We ran r2SCAN+rVV10 on a surface N atom (bonded to 2 H and Si, and to Ni of the adsorbate; donating an H bond to N; level with the adsorbate-free surface's top heavy atom) beside the adsorbed product of the step Ni(CO)4 → Ni(CO)3* + CO on β-Si3N4(0001) surface with 6.0 NH2 and 6.0 NH groups per nm² (surface concentration Γ = 0.67 nm⁻²) (remark: the product may have lower forms) and found that its bond length N-H is 1.02 Å, its bond length N-Si is 1.77 Å, its bond length N-Ni (to the adsorbate) is 2.08 Å and its hydrogen-bond length from H to its acceptor (donated to N) is 2.04 Å.